Simulation summary

EuGdRuH6 in F-43m; r2SCAN meta-GGA; formation energy -0.6 eV per atom
NaAc2USe6 in R3; r2SCAN+rVV10; formation energy -1.8 eV per atom
Ba3Ni4Ga4 in #217; r2SCAN meta-GGA; formation energy -0.3 eV per atom
TaNb14V in #123; r2SCAN meta-GGA; formation energy 0.0 eV per atom
CsKP in P-3m1; r2SCAN+rVV10; formation energy -0.4 eV per atom
Ca2Ir3PtSi4 in P-4m2; r2SCAN meta-GGA; formation energy -1.0 eV per atom
LaCuSnS3 in #11; r2SCAN meta-GGA; formation energy -1.2 eV per atom
LaRuGeF in #129; r2SCAN meta-GGA; formation energy -2.0 eV per atom
Ba2Au7As in #115; r2SCAN meta-GGA; formation energy -0.5 eV per atom
La6CoRhPt2 in #146; r2SCAN meta-GGA; formation energy -0.6 eV per atom
Cs3Ca2PaS6 in C2/m; r2SCAN+rVV10; formation energy -2.0 eV per atom
C16H28Cl2N4PdS2 in P-1; r2SCAN+rVV10; formation energy -0.1 eV per atom
CrMnCo4 in #12; r2SCAN meta-GGA; formation energy 0.1 eV per atom
TaNi7Pt4 in P-1; r2SCAN meta-GGA; formation energy -0.2 eV per atom
Y4ZnTe3 in #65; r2SCAN+rVV10; formation energy -1.3 eV per atom
K3Sc2PaS6 in #12; r2SCAN meta-GGA; formation energy -1.9 eV per atom
Na2ErYSe4 in #10; r2SCAN+rVV10; formation energy -2.0 eV per atom
C7H10N2O5 in #4; r2SCAN+rVV10; formation energy -0.5 eV per atom
Mg6PtAg5 in #65; r2SCAN meta-GGA; formation energy -0.3 eV per atom
LiCo(CO3)(PO4) in #4; r2SCAN+U; formation energy -1.7 eV per atom
YMg2Co in #2; r2SCAN meta-GGA; formation energy 0.0 eV per atom
IrPtSn2 in #51; r2SCAN meta-GGA; formation energy -0.4 eV per atom
PaTi6Sn4 in #166; r2SCAN meta-GGA; formation energy -0.4 eV per atom
Sc4CTe2S in #10; r2SCAN meta-GGA; formation energy -1.4 eV per atom
Hf4Ni2SbAs in Pm; r2SCAN meta-GGA; formation energy -0.7 eV per atom
Ra2Sc2O5 in #55; r2SCAN meta-GGA; formation energy -3.3 eV per atom
Ba2CaPuO6 in #12; r2SCAN meta-GGA; formation energy -3.1 eV per atom; vs expt.: Ba2CaPuO6 (phase not stated): formation enthalpy = -3067.5 kJ/mol (single crystal, 298.15 K)
Y3AuZn in #63; r2SCAN meta-GGA; formation energy -0.5 eV per atom
V3Cr2Pd in #123; r2SCAN meta-GGA; formation energy -0.1 eV per atom
Pu3ICl7 in P3m1; r2SCAN+rVV10; formation energy -2.2 eV per atom
Y2Mg3Pt4 in #14; r2SCAN meta-GGA; formation energy -1.0 eV per atom
Ca3PaNp2N6 in #12; r2SCAN meta-GGA; formation energy -1.6 eV per atom